amorphous InGaZnO4 (cooled at 270 K/ps), O atom (bonded to 2 In and 2 Zn; 3.39 Å from the defect) at interstitial H (charge +1; as a hydroxyl; nearest metals In at 2.5 Å, Zn at 2.5 Å, Zn at 2.7 Å, Zn at 2.7 Å and In at 2.7 Å) by LAK on r2SCAN geometries (remark: such values missed their lab check; a learned potential made the glass) => quadrupole coupling C_Q of ¹⁷O -2.18 MHz